First-principles data

crystal	space group	system	functional	frequency below which phonons contribute 50% of κL [cm-1]	frequency below which phonons contribute 90% of κL [cm-1]
Zr3Zn3N	Fd-3m	at 300 K	r2SCAN meta-GGA	63	142
YCuO₃	Pnma	at 600 K	r2SCAN meta-GGA	80	257
HgInAsSe	R3m	at 300 K	r²SCAN+rVV10	43	91
Ca₂VO₃	P-3m1	at 600 K	r²SCAN+U	137	272
CuFeCr₄S₈	F-43m	at 600 K	r2SCAN meta-GGA	56	149
sodium yttrium sulfate	P2₁/m	at 300 K	r2SCAN meta-GGA	62	176
Nd₂Be₂SiO₇	P-42₁m	at 600 K	r2SCAN meta-GGA	65	249
Al₂Te₂Se	Imm2	at 600 K	r²SCAN+rVV10	41	94
LiMoRuGa	F-43m	at 600 K	r2SCAN meta-GGA	105	189
LaCu₃S₃	P-31m	at 300 K	r2SCAN meta-GGA	42	78
Ru₂B₃	P6₃/mmc	at 600 K	r2SCAN meta-GGA	163	240
MnAl₂AsO₈	Cmmm	at 600 K	r²SCAN+U	124	331